{"formula": "Si(001)-(2×1) with SB steps lacking rebonded edge atoms and H passivation away from the reaction site", "case": "reaction SiH2CH3* + H* → SiH2* + CH4(g) (elimination from an adsorbed fragment; the group's CH3 leaves with the other site's H) at two neighbouring atoms of a step's edge (Si-SiH2CH3 and Si-H), slab model with a 4.73 nm² lateral cell", "xc": "transition-state theory on r2SCAN+rVV10", "remark": "not checked against measurements", "lg(k/s⁻¹) at 400 °C": -8.9, "lg(k/s⁻¹) at 600 °C": -3.9, "lg(k/s⁻¹) at 800 °C": -0.8, "lg(k/s⁻¹) at 1000 °C": 1.3}